With r2SCAN+rVV10, we obtain for GaPSiTe [P3m1] a calculated direct gap E$_{g}$,dir of 0.770 eV.
With GGA-PBEsol, we obtain for rock-salt TiN [Fm$\bar{3}$m] a calculated energy band gap of 0.00 eV. Experiment gives it a band gap of 0 eV (rock-salt (B1), a metal, no gap).
Calculations on MgCd$_{2}$Zn$_{2}$Se$_{5}$ [I$\bar{4}$m2] (lattice fixed to that of MgHg$_{2}$Zn$_{2}$Se$_{5}$) with HSE06 hybrid DFT yield a ⟨d$_{NN}$⟩ of 2.551 angstrom and an average Cd-site bond length (4 nearest neighbors) of 2.647 angstrom.
Calculations on EuMg2Ag [Cmcm] with GGA-PBEsol yield a DOS near E$_{F}$ (about ±0.4 eV) of 1.931 states/eV per atom, a spin polarisation in the vicinity of the Fermi level of 72.93 %, a Voigt–Reuss–Hill shear modulus of 21.79 GPa, an E$_{Hill}$ of 55.47 GPa, a highest zone-center phonon frequency of the computed cell of 225.2 cm⁻¹ and a largest atomic spin magnetic moment of 6.822 μB.
Calculations on Na$_{4}$Ni$_{3}$Pd$_{3}$ [Cm] with HISS (remark: doubtful: the cell isn't fully relaxed) yield a V/N of 20.1 Å^3/atom.
With r2SCAN meta-GGA, we obtain for Cu3AgIn [Cm] a shortest Cu–neighbor distance in the first coordination shell of 2.526 angstrom and a longest Cu bond length in the first coordination shell of 2.983 angstrom.
Calculations on Mn$_{2}$Ge [I4/mmm] with DFT-LDA yield a net spin moment of 1.04 μB per atom.
Calculations on MgSc$_{2}$SiN$_{4}$ [I$\bar{4}$2m] (lattice fixed to that of MgGa$_{2}$SiN$_{4}$) with r2SCAN meta-GGA yield a calculated direct gap E$_{g}$,dir of 3.407 eV.